Calculated properties

orthorhombic Ga5PAs4 (space group Imm2, orthorhombic) was studied in r2SCAN meta-GGA, where its lattice constant a equals 3.979 Å, its unit-cell edge length b equals 19.88 Å, its c-axis lattice parameter equals 5.617 Å, its ρ equals 5.077 g/cm3, its mean nearest-neighbor separation equals 2.417 Å and its shortest interatomic contact equals 2.367 Å.

Br substituting for O (1-fold site) in α-V2O5 (space group Pmmn) (1 in 20) was studied in DFT (PBEsol), where its lattice constant a equals 3.559 Å, its unit-cell edge length b equals 11.25 Å, its c-axis lattice parameter equals 5.334 Å, its mean separation between the doped site and its nearest neighbour (NN) equals 2.243 Å and its per-atom volume change ΔV/V_0 equals 19.98 %.

orthorhombic Ti3SiO (space group Cmcm, orthorhombic) was studied in r2SCAN meta-GGA, where its lattice constant a equals 3.137 Å, its unit-cell edge length b equals 10.38 Å and its c-axis lattice parameter equals 7.960 Å.

trigonal Rh2Pd (space group P-3m1, trigonal) was studied in r2SCAN meta-GGA, where its lattice constant a equals 2.713 Å, its c-axis lattice parameter equals 6.638 Å, its ρ equals 12.25 g/cm3, its mean nearest-neighbor separation equals 2.666 Å and its shortest interatomic contact equals 2.642 Å.

Within r2SCAN meta-GGA, tetragonal RbK2TeH (space group P4/mmm, tetragonal) is found to have a lattice constant a of 5.407 Å and a c-axis lattice parameter of 5.504 Å.

A (11-20) film of FePt2Au (about 8 Å thick) was studied in DFT (PBEsol), where its lattice constant a equals 4.769 Å, its unit-cell edge length b equals 9.163 Å, its mean nearest-neighbor separation equals 2.577 Å and its vertical distance between the top and bottom atoms equals 7.066 Å.

Within r2SCAN meta-GGA, monoclinic YSc3In2N6 (space group C2, monoclinic) is found to have a lattice constant a of 5.671 Å, a unit-cell edge length b of 9.868 Å, a c-axis lattice parameter of 5.625 Å and an interaxial angle β in the conventional cell of 109.6 °.

monoclinic FePd2Ni5 (space group C2/m, monoclinic) was studied in r2SCAN meta-GGA, where its lattice constant a equals 5.605 Å, its unit-cell edge length b equals 14.91 Å, its c-axis lattice parameter equals 2.606 Å, its ρ equals 9.665 g/cm3, its mean nearest-neighbor separation equals 2.468 Å and its Fe–neighbour distance averaged over the 12 closest atoms equals 2.477 Å.

Te on the As site (Te_As) in rhombohedral Cs4AsI (space group R-3m, rhombohedral) (1/4 substitution) was studied in r2SCAN meta-GGA, where its lattice constant a equals 6.400 Å, its c-axis lattice parameter equals 30.88 Å, its doped-site bond distance d_avg, averaged over the 8 nearest neighbours equals 3.863 Å and its per-atom volume change ΔV/V_0 equals 3.193 %.

Within r2SCAN meta-GGA, orthorhombic BaAg2GeS4 (space group I222, orthorhombic) is found to have a lattice constant a of 6.744 Å, a unit-cell edge length b of 7.035 Å and a c-axis lattice parameter of 8.060 Å.

Within r2SCAN meta-GGA, Ti on the Ni site (Ti_Ni) in L12 Ni3Sn (space group Pm-3m, cubic) (1/24 substitution) is found to have a lattice constant a of 3.710 Å, a doped-site bond distance d_avg, averaged over the 12 nearest neighbours of 2.650 Å and a per-atom volume change ΔV/V_0 of 1.771 %.

triclinic CaRhAl11 (space group P-1, triclinic) was studied in r2SCAN meta-GGA, where its lattice constant a equals 5.156 Å, its unit-cell edge length b equals 6.858 Å and its c-axis lattice parameter equals 7.152 Å.